Calculated properties

crystal & space group & method & energy relative to the composition-weighted average of InGaO$_3$ and InAlO$_3$ in their C2/m forms [meV atom⁻¹] \\
\hline
In$_2$AlGaO$_6$ & Cm, No. 8 & DFT-PBEsol & 3.743 \\